{"compound": "VCrAl", "space_group": "I4mm", "method": "r2SCAN meta-GGA", "energy of formation [eV per atom]": -0.22}
{"compound": "HfGe4Bi5", "space_group": "P-3m1", "method": "r²SCAN+rVV10", "volume [Å³ per atom]": 28.1}